First-principles data

According to r2SCAN meta-GGA, tetragonal copper cadmium germanium selenide has a r.m.s. amplitude of thermal vibration of Se along the c-axis at T = 298 K of 0.105 Å and a √⟨u_⊥c²⟩ of Se at 298 K of 0.104 Å.
According to r2SCAN meta-GGA, SrCaYRuO6 (Pc) has an energy above the convex hull of 17 meV/atom, an energy of cohesion of 5.86 eV/atom and a mass density of 5.20 g cm⁻³.
According to r2SCAN meta-GGA, monoclinic BaBi2Ga2O7 (C2) has an elastic modulus c46 of 0.2 GPa.
At the r2SCAN+rVV10 level, rhombohedral MgSeO3·6H2O (R3) shows an average phonon frequency of the Mg atoms of 315 1/cm, an average phonon frequency of the H atoms of 1676 1/cm, an average phonon frequency of the Se atoms of 238 1/cm and an average phonon frequency of the O atoms of 408 1/cm.
At the HSE06 hybrid DFT level, tetragonal Nd2MoO6 (I41/acd) shows an electronic part of the relative permittivity (ε_el) of 3.99, an optical index n of 2.00, a birefringence Δn of 0.002, a below-gap reflectance of 0.111 and an electronic part of the polarisability (α_el) of 15.3 Å³ per formula unit.
At the r2SCAN meta-GGA level, the Sr(3d) photoemission peak of monoclinic Sr2Ge3O8 (C2/m) (reference: strontium, in space group 225) shows a binding energy relative to the valence band maximum of 130.88 eV, a core-level shift of -3.32 eV, an initial-state contribution to the binding energy shift of -5.24 eV and a BE shift due to core-hole screening of 1.92 eV.
According to r2SCAN+SOC, negative charge carriers (e⁻) in orthorhombic copper barium tin selenide (Ama2) (remark: The undoped crystal's own electrons and holes change the coefficient by 10 μV/K or more up to 10¹⁸ per cm³ at 900 K, and the second set's often at heavier doping and lower temperature too. Those values hang on the gap, and on giving electrons and holes the same relaxation time. r2SCAN usually makes a gap too narrow. HSE06 gives these bands a gap of 1.50 eV) has a peak thermoelectric power factor per relaxation time at 300 K for a thermopower magnitude of 100 μV/K or more of 2.6 ×10¹⁰ W/(m K² s).
Experimentally, Nb3B2 (P4/mbm) has a linear thermal expansion coefficient of 13.8 10⁻⁶/K (300 to 1300 K). According to r2SCAN meta-GGA, tetragonal Nb3B2 (P4/mbm) has an average linear thermal expansivity at T = 300 K of 5.3 ppm/K, an average linear CTE (300–1000 K) of 6.3 ppm/K, a coefficient of thermal expansion at 300 K in the full quasiharmonic approximation of 5.4 ppm/K, an electronic thermal expansion coefficient α_el of 0.1 ppm/K, an average Gruneisen parameter at 300 K of 1.47 and a thermal pressure slope α_V·K_T at 300 K of 3.8 MPa/K.
According to r2SCAN meta-GGA, GaRuSbO6 (P42nm) has an averaged Ga self-IFC of 251 N/m, an averaged Ru self-IFC of 564 N/m, an averaged Sb self-IFC of 523 N/m and an averaged O self-IFC of 257 N/m.
At the r2SCAN+SOC level, holes in monoclinic Sb2OSe2 (C2/m) (remark: The undoped crystal's own electrons and holes change the coefficient by 10 μV/K or more up to 10¹⁹ per cm³ at 900 K, and the second set's often at heavier doping and lower temperature too. Those values, of which some even have their sign reversed, hang on the gap, and on giving electrons and holes the same relaxation time. r2SCAN usually makes a gap too narrow. HSE06 gives these bands a gap of 1.35 eV) shows a thermopower at 900 K for a doping level of 1e+18 cm⁻³ of -125 uV/K, a thermopower at 900 K for a doping level of 1e+19 cm⁻³ of 560 uV/K, a thermopower at 900 K for a doping level of 1e+20 cm⁻³ of 397 uV/K and a thermopower at 900 K for a doping level of 1e+21 cm⁻³ of 200 uV/K.
At the r2SCAN meta-GGA level, hexagonal SrNi2Al9 (P6/mmm) shows an intraband plasma frequency Ω_p of 4.2 eV, a root-mean-square Fermi velocity of 0.64 ×10⁶ m/s, a logarithmic average phonon frequency ω_log of 19 meV, an Allen–Dynes root-mean-square phonon frequency ω_2 of 25 meV, a λ⟨ω²⟩ of 210 meV² and a λ-weighted median phonon energy of 22 meV.
According to GGA-PBEsol, hexagonal MnCu4In (P63mc) has a majority-spin plasma energy of 4.2 eV, a density of states at the Fermi energy in the majority spin channel of 0.18 per eV per atom, an electron-phonon coupling strength in the majority-spin channel of 0.32, a spin-resolved λ_tr for the majority channel of 0.32, a plasma frequency of the minority-spin carriers of 1.0 eV and a Fermi-level DOS of minority-spin electrons of 0.062 per eV per atom.
According to r2SCAN meta-GGA, monoclinic Y2OS2 (P21/c) has an averaged Y self-IFC of 168 N/m, an averaged O self-IFC of 165 N/m and an averaged S self-IFC of 110 N/m.
According to r2SCAN meta-GGA, the Ga(2p) photoemission peak of Ta2GaC MAX phase (reference: gallium, in space group 64) has a binding energy below the Fermi energy of 1116.34 eV, a core-level shift of -0.06 eV, an initial-state contribution to the binding energy shift of -0.17 eV and a BE shift due to core-hole screening of 0.11 eV.
According to HSE06+SOC, electrons in CdSe (Fm-3m) has a thermopower at 900 K for a doping level of 1e+18 cm⁻³ of -31 uV/K, a thermopower at 900 K for a doping level of 1e+19 cm⁻³ of -66 uV/K and a thermopower at 900 K for a doping level of 1e+20 cm⁻³ of -131 uV/K.
At the r2SCAN meta-GGA level, tetragonal YPd2Si2 (I4/mmm) shows an average linear thermal expansivity at T = 300 K of 10.6 ppm/K, an average linear CTE (300–1000 K) of 11.2 ppm/K, a coefficient of thermal expansion at 300 K in the full quasiharmonic approximation of 11.2 ppm/K, an average Gruneisen parameter at 300 K of 1.92, a thermal pressure slope α_V·K_T at 300 K of 4.3 MPa/K and a zero-point lattice expansion ΔV/V of 0.49 % of volume.